Simulation summary

According to PBEsol+DMFT at 600 K with a fixed double counting, Rh5Mn4As (space group P4/m) (double counting: fixed, kelvin: 600) has a DMFT magnetic-ion character of the band-edge states (lesser of the two edge values, 0 if there is no gap or a broad band defines it) of 0.0 % and a mean persistent Mn moment (DMFT) of 3.9 μB.